Calculated properties

Compound  Symmetry  Theory  Result
LaY3In4  Pmma  r²SCAN  EFG V_zz (La) 4.81 ×10²¹ V/m²; electric field gradient asymmetry η at the lanthanum nucleus 0.12; magnitude of the La quadrupole coupling constant 23.9 MHz; highest zero-field quadrupole resonance frequency of the La nuclei 5.12 MHz
triclinic Rb₂AuI₆  No. 2  r2SCAN+rVV10  calculated E_g^SOC 0.00 eV
tetragonal Sc₂Mg₂Cu₂AuZn  No. 115  r²SCAN  G 41.8 GPa; elastic modulus 108 GPa; transverse contraction ratio 0.29; volumetric mass density 6.46 g/cm³; bulk modulus 87.9 GPa; universal elastic anisotropy (A_U) 1.2
Ca3Cu2Zn7  R-3m  r²SCAN  partial DOS of Ca 3d states at E_F per eV and Ca atom 0.70; partial DOS of Cu 3d states at E_F per eV and Cu atom 0.097; partial DOS of Zn 3d states at E_F per eV and Zn atom 0.008
RbTlW2O8  P-3m1  r²SCAN  average volume per atom 20 A^3/atom
SrYS2  P4/mmm  r²SCAN  reflectance dip wavelength 490 nm; dip reflectance 2 %
monoclinic Ca₈Pt₂Sb  No. 12  r²SCAN  average volume per atom 31 A^3/atom
trigonal BaNpTiO₆  No. 163  r²SCAN  electron effective mass in the ab plane 9.5 m_e